Within r2SCAN+U shifted to the HSE06 gap, CeSmO2Cl2 in P4mm is found to have a n(0) of 1.93, a high-frequency dielectric constant of 3.71, a RI at 589 nm of 1.95, a double refraction at long wavelengths of 0.034, a Δn(589 nm) of 0.036 and an Abbe number of 52. Within r2SCAN+U shifted to the HSE06 gap, tetragonal FeNiMg₃₀O₃₂ in P4/mmm, No. 123 is found to have a n(0) of 1.73, a high-frequency dielectric constant of 3.00, a RI at 589 nm of 1.75, a double refraction at long wavelengths of 0.013, a Δn(589 nm) of 0.017 and an Abbe number of 52. KMoO3F in P21/m was studied in r2SCAN shifted to the HSE06 gap, where its n(0) equals 1.85, its high-frequency dielectric constant equals 3.44, its RI at 589 nm equals 1.90, its double refraction at long wavelengths equals 0.147, its Δn(589 nm) equals 0.162 and its Abbe number equals 26. NaCo2FeF8 in Cmmm was studied in r2SCAN+U shifted to the HSE06 gap, where its n(0) equals 1.56, its high-frequency dielectric constant equals 2.42, its RI at 589 nm equals 1.58, its double refraction at long wavelengths equals 0.035, its Δn(589 nm) equals 0.041 and its Abbe number equals 23. Within r2SCAN+U shifted to the HSE06 gap, monoclinic FeBaPoO₆ in C2, No. 5 is found to have a n(0) of 2.20, a high-frequency dielectric constant of 4.82, a RI at 589 nm of 2.46, a double refraction at long wavelengths of 0.317, a Δn(589 nm) of 0.596 and a lowest photon energy with direct absorption coefficient α_dir ≥ 1 μm⁻¹ of 1.90 eV. Within r2SCAN+rVV10 shifted to the HSE06 gap, CaPO3F·2H2O in P-1 is found to have a n(0) of 1.53, a high-frequency dielectric constant of 2.35, a RI at 589 nm of 1.54, a double refraction at long wavelengths of 0.028, a Δn(589 nm) of 0.030 and an Abbe number of 85. orthorhombic SnTiS₃ in Pnma, No. 62 was studied in r2SCAN+rVV10 shifted to the HSE06 gap, where its n(0) equals 3.53, its high-frequency dielectric constant equals 12.4, its RI at 589 nm equals 4.09, its double refraction at long wavelengths equals 0.125, its Δn(589 nm) equals 0.293 and its lowest photon energy with direct absorption coefficient α_dir ≥ 1 μm⁻¹ equals 1.03 eV. monoclinic NpNiMgO₆ in C2/c, No. 15 was studied in r2SCAN+U shifted to the HSE06 gap, where its n(0) equals 2.43, its high-frequency dielectric constant equals 5.89, its RI at 589 nm equals 2.67, its double refraction at long wavelengths equals 0.401, its Δn(589 nm) equals 0.527 and its lowest photon energy with direct absorption coefficient α_dir ≥ 1 μm⁻¹ equals 2.42 eV.